Calculated properties

Task: estimate the rev-vdW-DF2 result for the reaction iPr-dad* → CH3CH(CH3)NCHCHNC(CH3)CH3* + H* on Ni/Si-terminated NiSi(111) (iPr-dad: 1,4-diisopropyl-1,4-diazabutadiene).
Answer: C-H bond length in the transition state (breaking bond) 1.71 Å, imaginary frequency of the transition state (magnitude, rigid slab) 894 cm^-1, Bader charge on the adsorbate in the transition state (net) -2.66 e and zero-point energy correction to the forward activation energy -0.21 eV

Q: What does rev-vdW-DF2 give for MoBr4 adsorbed on Mo/N-terminated β-Mo2N(001) (remark: this method missed its lab check on binding energies)?
A: The harmonic Gibbs free energy of adsorption at 10 Pa and 200 °C is -4.56 eV, the harmonic Gibbs free energy of adsorption at 10 Pa and 300 °C is -4.26 eV and the harmonic Gibbs free energy of adsorption at 10 Pa and 400 °C is -3.96 eV.